Simulation summary

Formula  Space group  System  Method  Remark  Result
single Al atom on freestanding 1H-MoS$_2$ monolayer with an S divacancy formed by removing the top and bottom S atoms of one column  -  -  RPBE on r2SCAN+rVV10 geometries  the same calculation in r2SCAN+rVV10 missed its lab check  E$_{sheet}$ + E$_{free}$ atom − E$_{sheet}$+atom at the most stable site 1.76 eV; transition-state energy for penetration relative to the free atom 0.73 eV; energy of the lowest-energy site referenced to the adatom on the pristine sheet -0.77 eV; transition-state energy of through-layer migration, adatom on the pristine layer as reference 1.72 eV
one Pd atom on free-standing pristine monolayer h-BN, at 2% biaxial tension  -  -  HSE06+rVV10 on r2SCAN+rVV10 geometries  the same calculation in r2SCAN+rVV10 missed its lab check  E$_{sheet}$ + E$_{free}$ atom − E$_{sheet}$+atom at the most stable site 1.08 eV; transition-state energy for penetration relative to the free atom 6.22 eV
single V atom on suspended 1H-MoS$_2$ monolayer with a 21.8° 5-7 tilt grain boundary having Mo-Mo bonds  -  -  RPBE on r2SCAN+rVV10 geometries  the same calculation in r2SCAN+rVV10 missed its lab check  E$_{sheet}$ + E$_{free}$ atom − E$_{sheet}$+atom at the most stable site 4.41 eV; transition-state energy for penetration relative to the free atom -3.84 eV; energy of the lowest-energy site referenced to the adatom on the pristine sheet -2.39 eV; transition-state energy of through-layer migration, adatom on the pristine layer as reference -1.82 eV
isolated Zn atom on free-standing monolayer h-BN with a tetravacancy (one N and its 3 neighbours removed) whose 6 rim sites are occupied by O  -  -  HSE06+rVV10 on r2SCAN+rVV10 geometries  the same calculation in r2SCAN+rVV10 missed its lab check  E$_{sheet}$ + E$_{free}$ atom − E$_{sheet}$+atom at the most stable site 0.18 eV; transition-state energy for penetration relative to the free atom 1.17 eV; energy of the lowest-energy site referenced to the adatom on the pristine sheet -0.04 eV; transition-state energy of through-layer migration, adatom on the pristine layer as reference 1.31 eV
one Au atom on unsupported monolayer h-BN with one missing N atom  -  -  r2SCAN+rVV10  this method missed its lab check  E$_{sheet}$ + E$_{free}$ atom − E$_{sheet}$+atom at the most stable site 3.63 eV; transition-state energy for penetration relative to the free atom -0.17 eV; ΔE at the most stable site vs. bulk Au 0.19 eV; energy relative to bulk Au at the transition state for passing through 3.65 eV; energy of the lowest-energy site referenced to the adatom on the pristine sheet -3.08 eV; transition-state energy of through-layer migration, adatom on the pristine layer as reference 0.38 eV
Al  Fm$\bar{3}$m  pair of substitutional ruthenium (replacing aluminum) and interstitial hydrogen atoms, 108-site supercell, pair separation 1.68 Å, 4 common host neighbors, H coordinated by 5 Al  PBEsol on rescaled r2SCAN geometries  not checked against measurements; takes r2SCAN's k-mesh correction, which is too large for this functional  E$_b$ (positive if bound) 0.011 eV
single Zn atom on free-standing ML 1T-PtSe$_2$ with a top-bottom Se vacancy pair at the shortest possible separation  -  -  HSE06+rVV10 on r2SCAN+rVV10 geometries  the same calculation in r2SCAN+rVV10 missed its lab check  E$_{sheet}$ + E$_{free}$ atom − E$_{sheet}$+atom at the most stable site 2.21 eV; transition-state energy for penetration relative to the free atom -1.53 eV; energy of the lowest-energy site referenced to the adatom on the pristine sheet -2.02 eV; transition-state energy of through-layer migration, adatom on the pristine layer as reference -1.34 eV
Cu  Fm$\bar{3}$m  B_i–B_i defect pair, 108-site supercell, pair separation 3.96 Å, 1 common host neighbor, each B coordinated by 6 Cu  PBEsol on rescaled r2SCAN geometries  not checked against measurements; the lone B has another site of nearly the same energy; the interaction reaches far, so further shells and periodic images may matter; may not be converged with the k-mesh  E$_b$ (positive if bound) 0.073 eV
single Al atom on freestanding 1H-WS$_2$ monolayer with an S divacancy formed by removing the top and bottom S atoms of one column  -  -  rev-vdW-DF2 on r2SCAN+rVV10 geometries  the same calculation in r2SCAN+rVV10 missed its lab check  E$_{sheet}$ + E$_{free}$ atom − E$_{sheet}$+atom at the most stable site 1.86 eV; transition-state energy for penetration relative to the free atom 1.27 eV; energy of the lowest-energy site referenced to the adatom on the pristine sheet -0.82 eV; transition-state energy of through-layer migration, adatom on the pristine layer as reference 2.31 eV
one Ta atom on free-standing monolayer h-BN with a four-atom hole (one N and its three neighbours) whose 6 rim atoms each carry one H  -  -  rev-vdW-DF2 on r2SCAN+rVV10 geometries  the same calculation in r2SCAN+rVV10 missed its lab check; a lower state that displaces an atom of the sheet isn't counted  E$_{sheet}$ + E$_{free}$ atom − E$_{sheet}$+atom at the most stable site 1.04 eV; energy of the lowest-energy site referenced to the adatom on the pristine sheet -0.38 eV
single Au atom on free-standing monolayer 1H-TaS$_2$ with one S of the top layer substituted by O  -  -  RPBE on rev-vdW-DF2 geometries  the same calculation in r2SCAN+rVV10 missed its lab check  E$_{sheet}$ + E$_{free}$ atom − E$_{sheet}$+atom at the most stable site 1.00 eV; transition-state energy for penetration relative to the free atom 1.97 eV; energy of the lowest-energy site referenced to the adatom on the pristine sheet -0.07 eV; transition-state energy of through-layer migration, adatom on the pristine layer as reference 2.90 eV
one In atom on free-standing monolayer GaSe with one Se vacancy in the upper face  -  -  r2SCAN+rVV10  this method missed its lab check  E$_{sheet}$ + E$_{free}$ atom − E$_{sheet}$+atom at the most stable site 2.05 eV; transition-state energy for penetration relative to the free atom -0.25 eV; ΔE at the most stable site vs. bulk In 0.60 eV; energy relative to bulk In at the transition state for passing through 2.40 eV; energy of the lowest-energy site referenced to the adatom on the pristine sheet -1.25 eV; transition-state energy of through-layer migration, adatom on the pristine layer as reference 0.55 eV